## gas-phase oxidative addition TaHCp2 + NH3 → TaH2(NH2)Cp2
PW6B95-D3(BJ)//ωB97X-D3(BJ) results
remark: the same calculation in ωB97M-V missed its lab check on activation energies; strong spin-orbit coupling is left out
Δ‡H at 298 K (triplet PES, referenced to separated reactants): 122.1 kJ mol⁻¹

## gas-phase reaction HfCl4 + Si(OH)3(Si(OH)3) → Hf(Si(OH)3)Cl3 + SiCl(OH)3, second reactant: a molecular model of an oxygen vacancy, which is an Si-Si bond; surface modeled: silica
r2SCAN-D4//ωB97X-D3(BJ) results
remark: not checked against measurements; the saddle lies below the separated products; another of the model's groups binds in the highest saddle, which may lie too low; a lower saddle may exist
enthalpy of the singlet transition state relative to the separated reactants at 298 K: 58.5 kJ mol⁻¹

## gas-phase addition of SiH₂Cl₂ to RuOF₄ to form Ru(SiH₂ClO)ClF₄
PW6B95-D3(BJ)//ωB97X-D3(BJ) results
remark: not checked against measurements; spin-contaminated; part of the path wasn't followed, so the barrier may be higher
enthalpy of the singlet transition state relative to the separated reactants at 298 K: 126.0 kJ mol⁻¹

## gas-phase abstraction Ru(CH2CHCHCH2)(PhEt) + NH₂ → Ru(cyclo[C(CH₂CH₂)CHCHCHCHCH])(CH₂CHCHCH₂) + NH₃, PhEt: ethylbenzene
PW6B95-D3(BJ)//ωB97X-D3(BJ) results
remark: the same calculation in ωB97M-V missed its lab check on activation energies
enthalpic barrier at 298 K from infinitely separated reactants along the doublet reaction path: 19.9 kJ mol⁻¹

## gas-phase formation of ZnH₂ and SiH₃CH₂CH₃ from ZnH(C₂H₅) and SiH₄ via ligand exchange
PBE0-D3(BJ)//ωB97X-D3(BJ) results
remark: not checked against measurements
enthalpy of the singlet transition state relative to the separated reactants at 298 K: 116.1 kJ mol⁻¹

## gas-phase reaction Ru(cyclo[CHCHCHCHN])(EtCp) + SiF(OSiH3)3 → Ru(cyclo[CHCHCHCHN])F + Si(OSiH3)3(cyclo[C(CH2CH3)CHCHCHCH]), second reactant: a molecular model of a fluoride; surface modeled: silica
r2SCAN-D4//ωB97X-D3(BJ) results
remark: not checked against measurements; the saddle lies below the separated products
enthalpy of the singlet transition state relative to the separated reactants at 298 K: 260.7 kJ mol⁻¹

## gas-phase reaction TaBr₂F₃ + HF → TaBrF₄ + HBr
r2SCAN-D4//ωB97X-D3(BJ) results
remark: the same calculation in ωB97M-V missed its lab check on activation energies
enthalpy of the singlet transition state relative to the separated reactants at 298 K: -28.1 kJ mol⁻¹

## gas-phase oxygen transfer Ir(Me-amd)(CO)2 + N2O → IrO(Me-amd)(CO)2 + N2, Me-amd: N,N'-dimethylacetamidinate
PBE0-D3(BJ)//ωB97X-D3(BJ) results
remark: the same calculation in ωB97M-V missed its lab check on activation energies; spin-contaminated; a far lower saddle may exist
enthalpy of the singlet transition state relative to the separated reactants at 298 K: 167.9 kJ mol⁻¹

## the gas-phase abstraction RhH(CO)4 + Cl → Rh(CO)4 + HCl
PBE0-D3(BJ)//ωB97X-D3(BJ) results
remark: the same calculation in ωB97M-V missed its lab check on activation energies
enthalpic barrier at 298 K from infinitely separated reactants along the doublet reaction path: -72.9 kJ mol⁻¹

## the gas-phase addition MoOCl4 + HF → Mo(OH)Cl4F
ωB97M-V//ωB97X-D3(BJ) results
remark: not checked against measurements
enthalpy of the singlet transition state relative to the separated reactants at 298 K: 110.8 kJ mol⁻¹

## gas-phase oxidative addition Pt(CH3)2(cod) + HF → PtH(CH3)2(cod)F, cod: 1,5-cyclooctadiene
r2SCAN-D4//ωB97X-D3(BJ) results
remark: the same calculation in ωB97M-V missed its lab check on activation energies; a far lower saddle may exist
enthalpy of the singlet transition state relative to the separated reactants at 298 K: 153.3 kJ mol⁻¹

## gas-phase reaction Ta(NH₂)₂I₃ + NH₃ → Ta(NH₂)₃I₂ + HI
PW6B95-D3(BJ)//ωB97X-D3(BJ) results
remark: the same calculation in ωB97M-V missed its lab check on activation energies; the saddle lies below the separated products
enthalpy of the singlet transition state relative to the separated reactants at 298 K: 28.2 kJ mol⁻¹

## gas-phase protolysis Rh(EtCp)(chd) + HCOOH → Rh(HCOO)(chd) + EtCpH, EtCpH: 1-ethylcyclopentadiene, chd: 1,3-cyclohexadiene
PBE0-D3(BJ)//ωB97X-D3(BJ) results
remark: the same calculation in ωB97M-V missed its lab check on activation energies
enthalpy of the singlet transition state relative to the separated reactants at 298 K: 105.6 kJ mol⁻¹

## gas-phase reaction B(CH₃)₂(OCH₃) + CH₃OH → B(CH₃)(OCH₃)₂ + CH₄
CCSD(T)//ωB97X-D3(BJ) results
remark: the same calculation in ωB97M-V missed its lab check on activation energies
enthalpy of the singlet transition state relative to the separated reactants at 298 K: 118.9 kJ mol⁻¹

## the gas-phase abstraction VOCl3 + CH3 → VOCl2 + CH3Cl
PW6B95-D3(BJ)//ωB97X-D3(BJ) results
remark: the same calculation in ωB97M-V missed its lab check on activation energies
enthalpic barrier at 298 K from infinitely separated reactants along the doublet reaction path: 1.9 kJ mol⁻¹

## gas-phase formation of SnHCl₃ and GeH₃Cl from SnCl₄ and GeH₄ via ligand exchange
CCSD(T)//ωB97X-D3(BJ) results
remark: not checked against measurements; its basis overbinds saddles with such heavy atoms, so the barrier is probably too low
enthalpy of the singlet transition state relative to the separated reactants at 298 K: 149.8 kJ mol⁻¹

## gas-phase formation of CoI(CO)₃ and SiH₂ICH₂CHCH₂ from Co(CH₂CHCH₂)(CO)₃ and SiH₂I₂ via ligand exchange
ωB97M-V//ωB97X-D3(BJ) results
remark: not checked against measurements; part of the path wasn't followed, so the barrier may be higher
enthalpy of the singlet transition state relative to the separated reactants at 298 K: 94.9 kJ mol⁻¹

## ligand-exchange reaction CpNi(allyl) + SiH(CH₃)₃ → CpNiH + Si(CH₂CHCH₂)(CH₃)₃ in the gas phase
ωB97M-V//ωB97X-D3(BJ) results
remark: not checked against measurements
Δ‡H at 298 K (triplet PES, referenced to separated reactants): 114.8 kJ mol⁻¹

## reaction SiH₂I₂(g) + SiH₂Cl₂(g) → SiHCl₂SiHI₂(g) + H₂(g)
r2SCAN-D4//ωB97X-D3(BJ) results
remark: not checked against measurements
enthalpy of the singlet transition state relative to the separated reactants at 298 K: 236.2 kJ mol⁻¹

## the gas-phase protolysis WO2Cl2 + H2O2 → WO2(OOH)Cl + HCl
ωB97M-V//ωB97X-D3(BJ) results
remark: this method missed its lab check on activation energies
enthalpy of the singlet transition state relative to the separated reactants at 298 K: 35.9 kJ mol⁻¹

## gas-phase formation of SnH₄ and AlH₂Cl from SnH₃Cl and AlH₃ via ligand exchange
PBE0-D3(BJ)//ωB97X-D3(BJ) results
remark: not checked against measurements
enthalpy of the singlet transition state relative to the separated reactants at 298 K: -50.8 kJ mol⁻¹

## gas-phase reaction NbF₂I₃ + HI → NbFI₄ + HF
ωB97M-V//ωB97X-D3(BJ) results
remark: this method missed its lab check on activation energies
enthalpy of the singlet transition state relative to the separated reactants at 298 K: 62.8 kJ mol⁻¹

## gas-phase reaction In(CH₃)₃ + CH₃SH → In(CH₃S)(CH₃)₂ + CH₄
ωB97M-V//ωB97X-D3(BJ) results
remark: this method missed its lab check on activation energies
enthalpy of the singlet transition state relative to the separated reactants at 298 K: 41.8 kJ mol⁻¹

## gas-phase silylation Sc(Me-amd)Cp2 + SiH4 → Sc(Me-amd)(SiH3)Cp + CpH, Me-amd: N,N'-dimethylacetamidinate
ωB97M-V//ωB97X-D3(BJ) results
remark: not checked against measurements
enthalpy of the singlet transition state relative to the separated reactants at 298 K: 186.9 kJ mol⁻¹

## gas-phase reaction Zn(C₂H₅)(OH) + H₂O → Zn(OH)₂ + C₂H₆
PW6B95-D3(BJ)//ωB97X-D3(BJ) results
remark: the same calculation in ωB97M-V missed its lab check on activation energies
enthalpy of the singlet transition state relative to the separated reactants at 298 K: 85.6 kJ mol⁻¹

## the gas-phase reaction MoCp2 + Si(OOH)(OSiH3)3 → MoH(OOSi(OSiH3)3)Cp2, second reactant: a molecular model of a hydroperoxide; surface modeled: silica
ωB97M-V//ωB97X-D3(BJ) results
remark: not checked against measurements
enthalpy of the singlet transition state relative to the separated reactants at 298 K: 16.5 kJ mol⁻¹

## the gas-phase protolysis WO2Cl2 + (CH3)2NNH2 → WO2(CH3N(CH3)NH)Cl + HCl
PBE0-D3(BJ)//ωB97X-D3(BJ) results
remark: the same calculation in ωB97M-V missed its lab check on activation energies
enthalpy of the singlet transition state relative to the separated reactants at 298 K: 1.1 kJ mol⁻¹